Calculated properties

Ag3Te2 (P4/nmm), (103) facet | DFT-r2SCAN | electron work function: 5.23 eV